DFT results

TiAlO3 in R-3 (+1.5% biaxial strain in the (0001) plane) was studied in MACE-MPA-0 (machine-learned potential), where its strain-induced change in total energy equals 5.118 meV atom⁻¹ and its mean in-plane stress (negative in compression) equals 5.489 GPa.
Within SevenNet-0 (machine-learned potential), trigonal Hf3CoNi2Si3 in P3m1 (+3% axial strain in the [0001] direction) is found to have a strain-induced change in total energy of 3.164 meV atom⁻¹ and an applied uniaxial stress (σ > 0 for tension) of 2.071 GPa.
Within PET-OMat-S (machine-learned potential), monoclinic Ti4CoNi3Si4 in Pm (-4.5% axial strain in the [010] direction) is found to have a strain-induced change in total energy of 11.94 meV atom⁻¹ and an applied uniaxial stress (σ > 0 for tension) of -6.049 GPa.
Ti3Si5C8 in P3m1 (+2% biaxial strain in the (11-20) plane) was studied in PBEsol, where its strain-induced change in total energy equals 10.91 meV atom⁻¹ and its mean in-plane stress (negative in compression) equals 8.013 GPa.
rhombohedral CdZn6Se7 in R3m ((0001) in-plane biaxial strain of +0.75%) was studied in Stillinger-Weber (force field), where its strain-induced change in total energy equals 1.029 meV atom⁻¹ and its mean in-plane stress (negative in compression) equals 0.945 GPa.
CdZn4O5 in Immm (+4.5% uniaxial strain along [010], other dimensions held) was studied in PBEsol, where its strain-induced change in total energy equals 12.43 meV atom⁻¹ and its applied uniaxial stress (σ > 0 for tension) equals 8.044 GPa.
cubic perovskite potassium metatantalate ((110) in-plane biaxial strain of -1%) was studied in PBEsol, where its strain-induced change in total energy equals 3.468 meV atom⁻¹ and its mean in-plane stress (negative in compression) equals -4.227 GPa.
Within TPSS, orthorhombic HgPb3Se2Te2 in Cmmm ((010) in-plane biaxial strain of +2.4%) (remark: doubtful) is found to have a strain-induced change in total energy of 12.69 meV atom⁻¹.
tetragonal Mn4Ni5 in I4/mmm ((001) in-plane biaxial strain of +3%) was studied in r2SCAN (remark: not the ground state; doubtful), where its strain-induced change in total energy equals 11.00 meV atom⁻¹ and its mean in-plane stress (negative in compression) equals 4.443 GPa.
Within PBEsol, Ca2Ir3As4 in P4mm (+1.5% uniaxial strain along [001]) is found to have a strain-induced change in total energy of 1.360 meV atom⁻¹ and an applied uniaxial stress (σ > 0 for tension) of 1.502 GPa.
tetragonal Ta5W4Mo in P4/mmm (+3% axial strain along [110] at fixed cross-section) was studied in r2SCAN (remark: doubtful), where its strain-induced change in total energy equals 15.83 meV atom⁻¹.
Within PET-OMat-S (machine-learned potential), EuNiSn3 in I4mm (+1.6% biaxial strain in the (001) plane, other dimensions held) is found to have a strain-induced change in total energy of 5.057 meV atom⁻¹ and a mean in-plane stress (negative in compression) of 2.025 GPa.
monoclinic C5H4F2OS2 in C2/c ((100) in-plane biaxial strain of +1.5%) was studied in rVV10, where its strain-induced change in total energy equals 0.535 meV atom⁻¹ and its mean in-plane stress (negative in compression) equals 0.424 GPa.
delafossite copper aluminum dioxide in R-3m (+3% axial strain in the [1-100] direction) was studied in PBEsol, where its strain-induced change in total energy equals 6.633 meV atom⁻¹ and its applied uniaxial stress (σ > 0 for tension) equals 7.557 GPa.
NaMg2AlSeS3 in Cm (+2% biaxial strain in the (010) plane, other dimensions held) was studied in PET-OMat-S (machine-learned potential), where its strain-induced change in total energy equals 5.667 meV atom⁻¹ and its mean in-plane stress (negative in compression) equals 1.827 GPa.
Within PET-OMat-S (machine-learned potential), orthorhombic silver tetrathioarsenate in Pmn21 ((100) in-plane biaxial strain of -1%) is found to have a strain-induced change in total energy of 0.963 meV atom⁻¹ and a mean in-plane stress (negative in compression) of -0.689 GPa.
MnFe3PtNi3 in Cm (+3.6% shear strain between [010] and [001]) was studied in MACE-MPA-0 (machine-learned potential) (remark: not the ground state), where its strain-induced change in total energy equals 4.593 meV atom⁻¹ and its shearing stress (τ) equals 3.360 GPa.
rhombohedral ZnSnCl6 in R-3 ((0001) in-plane biaxial strain of +1.5%) was studied in PET-OMat-S (machine-learned potential), where its strain-induced change in total energy equals 1.199 meV atom⁻¹ and its mean in-plane stress (negative in compression) equals 0.500 GPa.
Within SevenNet-0+D3(BJ) (machine-learned potential), MgHgGe2P4 in I-4 (+1.2% uniaxial strain along [001]) is found to have a strain-induced change in total energy of 0.311 meV atom⁻¹ and an applied uniaxial stress (σ > 0 for tension) of 0.381 GPa.
cubic TiMoMn4 in F-43m (+1.6% biaxial strain in (001), no Poisson relaxation) was studied in r2SCAN, where its strain-induced change in total energy equals 10.33 meV atom⁻¹ and its mean in-plane stress (negative in compression) equals 8.313 GPa.
Within MACE-MPA-0 (machine-learned potential), tetragonal zinc monoselenide in P42/mnm ((100) in-plane biaxial strain of -0.75%) is found to have a strain-induced change in total energy of 0.381 meV atom⁻¹ and a mean in-plane stress (negative in compression) of -0.324 GPa.
BaMnNiP2 in I-4m2 (+1.5% shear strain between [001] and [100]) was studied in PET-OMAD-S (machine-learned potential), where its strain-induced change in total energy equals 0.523 meV atom⁻¹ and its shearing stress (τ) equals 0.635 GPa.
Within r2SCAN, tetragonal cobalt monoboride in I41/amd ((001) in-plane biaxial strain of -0.5%) is found to have a strain-induced change in total energy of 0.599 meV atom⁻¹ and a mean in-plane stress (negative in compression) of -2.568 GPa.
Ba5Ga5Sn in P-6m2 (+3.6% biaxial strain in the (0001) plane, other dimensions held) was studied in PET-OMAD-S (machine-learned potential), where its strain-induced change in total energy equals 13.34 meV atom⁻¹ and its mean in-plane stress (negative in compression) equals 1.779 GPa.